pristine W(110) against AlN(0001) whose top-layer Al atoms carry NH2 (75%) or NH3 (25%), initial uptake of tetrakis(dimethylamido)hafnium with no inhibitor, precursor partial pressure 10 Pa | transition-state theory on rev-vdW-DF2//r2SCAN+rVV10 (no better than guessing on published processes) (remark: this method missed its lab check on sticking probabilities; first steps on ideal surfaces, not a film's selectivity; this approach missed its lab check on selectivity; uptake on W(110) may be too high) | log10 of the ratio of the uptake rate on W(110) to that on AlN at 150 °C 11.4 | log10 of the ratio of the uptake rate on W(110) to that on AlN at 250 °C 10.8 | log10 of the ratio of the uptake rate on W(110) to that on AlN at 350 °C 10.4